Calculated properties

Formula	Symmetry	System	Theory	Remark	ΔE_sub [eV]
MgPt₄Zn₃	I4/mmm, tetragonal	Sn atom occupying a Zn lattice site (next to 4 Mg and 8 Pt), 1-in-15 replacement	DFT-r2SCAN	-	0.4
skutterudite RhAs₃	-	Co atom occupying a Rh lattice site, 1-in-8 replacement	r²SCAN+rVV10	-	0.9
TiRu₅Si₄	P4/mmm, tetragonal	Bi atom occupying a Si lattice site (site 2 of 2), 1-in-16 replacement	r²SCAN+D3(BJ)	-	4.5
B-Nb₂O₅	-	Lu atom occupying a Nb lattice site, 1-in-8 replacement	MS-B86bl	doubtful: it includes the strain energy of another functional's geometry	2.8
LaCuO3	R-3c	Te substituting for Cu, 1 in 8	DFT-r2SCAN	doubtful	-2.4
Mg2CrCo3S8	R-3m	Zn substituting for Co, 1 in 6	DFT-HSE06	not the ground state; doubtful: it includes the strain energy of another functional's geometry	1.3
Ti2NbAl3	P-3m1	W substituting for Nb, 1 in 6	DFT-PBEsol	-	0.3
YIn₂SnSe₄	P2/m, monoclinic	Bi atom occupying a Sn lattice site, 1-in-4 replacement	PET-MAD-S 1.6 (machine-learned potential)	-	0.0
Pt₂Si	P31m, trigonal	Cr atom occupying a Si lattice site (site 1 of 2), 1-in-9 replacement	DFT-r2SCAN	doubtful	2.4
Li₂GeZrSe₄	P2/m, monoclinic	Sb atom occupying a Se lattice site (next to 1 Ge, 3 Li and 2 Zr), 1-in-16 replacement	DFT-HSE06	doubtful: it includes the strain energy of another functional's geometry	2.6
hexagonal MgB₂	-	Be atom occupying a Mg lattice site, 1-in-24 replacement	optB86b-vdW	doubtful: it includes the strain energy of another functional's geometry	1.2
2H-NbSe₂	P6₃/mmc, hexagonal	Ru atom occupying a Nb lattice site, 1-in-8 replacement	HSE06+D3(BJ)	doubtful: it includes the strain energy of another functional's geometry	-0.1
alpha-Ti	P6₃/mmc, hexagonal	substitutional Fe dopant, 1-in-36 replacement	DFT-r2SCAN	-	0.5
Sc₅Si₂Sb	Fmmm, orthorhombic	Ti atom occupying a Sc lattice site (9-fold site), 1-in-20 replacement	DFT-r2SCAN	-	-0.2
TiV₅W₂	I4/mmm, tetragonal	Sc atom occupying a Ti lattice site, 1-in-4 replacement	r²SCAN+SOC	-	1.1
Mg₂La₃In	C2/m, monoclinic	Tl atom occupying an In lattice site, 1-in-4 replacement	DFT-PBEsol	-	0.2
Mg₃RhPd₂Ga₃	P6̄2m, hexagonal	Cu atom occupying a Mg lattice site, 1-in-9 replacement	AM05	doubtful: it includes the strain energy of another functional's geometry	0.8
D022 Pd₃In	-	Cd atom occupying an In lattice site, 1-in-8 replacement	DFT-r2SCAN	-	0.8
RuB2	Pmmn	V substituting for Ru, 1 in 8	BLYP	doubtful: it includes the strain energy of another functional's geometry	-1.1
TaPd₁₂Sn₃	P4/mmm, tetragonal	Ga atom occupying a Sn lattice site (site 2 of 2), 1-in-6 replacement	DFT-r2SCAN	-	-0.2
LaPtAs	P6̄m2, hexagonal	Hf atom occupying a La lattice site, 1-in-12 replacement	rSCAN	doubtful: it includes the strain energy of another functional's geometry	2.2
InAl₃N₄	P2₁, monoclinic	C atom occupying a N lattice site (site 1 of 4), 1-in-16 replacement	r²SCAN+D3(BJ)	doubtful: it includes the strain energy of another functional's geometry	4.7
Mg₂Cd₃Se₅	I4̄m2, tetragonal	Bi atom occupying a Se lattice site (site 1 of 3), 1-in-25 replacement	DFT-HSE06	doubtful: it includes the strain energy of another functional's geometry	3.1
Cd₃Zn₃SeTe₅	P1, triclinic	In atom occupying a Cd lattice site (site 2 of 3), 1-in-6 replacement	DFT (LDA)	doubtful: it includes the strain energy of another functional's geometry	0.6